Compound  Space group  Functional  Remark  ΔE_f [eV atom⁻¹]
Cd2CaAs2  P-3m1, No. 164  DFT (LDA)  -  -0.60
GaCuTi4  I422, No. 97  DFT (LDA)  doubtful: it includes the strain energy of another functional's geometry  -0.14
Al2AgAu2Mg  P-3m1, No. 164  r²SCAN+SOC  doubtful: it includes the strain energy of another functional's geometry  -0.40
AlAgTi6  P-6m2, No. 187  DFT-HSE06  doubtful: it includes the strain energy of another functional's geometry  -0.03
GaSb3SeTe5  Pm, No. 6  r²SCAN+D3(BJ)  -  -0.18
RbNaCa2AsSb  P4mm  PET-OMAD-S (machine-learned potential)  -  -0.76
Zr2HfBC  C2/c, No. 15  optB88-vdW  -  -0.64
CuCd2Pt3  P-3m1, No. 164  DFT-r2SCAN  -  -0.18
GaAuTeSe  I2_12_12_1, No. 24  DFT-HSE06  -  -0.36
InNi2Zn  P4/mmm, No. 123  DFT-r2SCAN  -  -0.14
Ni2Fe3MnGe2  Fmmm, No. 69  PET-OMat-S (machine-learned potential)  -  -0.15
Ge2Bi2TeSe5  Cm, No. 8  rVV10  -  -0.28
PtRb2P2  Cmcm, No. 63  SCAN+rVV10  -  -0.65
TiV2SiC4  P3m1  DFT-r2SCAN  -  -0.14
KYRuH6  F-43m  DFT-HSE06  -  -0.52
NaKH2  R3m  MACE-MPA-0+D3(BJ) (machine-learned potential)  -  -0.24